Computed values

C_i at the Al3Sc(111)/w-AlN(000-1) (N-terminated) commensurate interface, Γ = 1/1.16 atoms/nm², 4:13 interface supercell, twisted by 13.9°, AlN lattice strained 3.2% and 3.2% / DFT-r2SCAN (remark: not checked against measurements; an idealized interface, with no sites tried inside the AlN; the conductor would break within itself first; the fracture surfaces are metastable; includes a transfer of charge that parted faces wouldn't have) / E_seg^FS, interstitial solute from bulk Al3Sc to the AlN fracture surface (negative = bound) -2.02 eV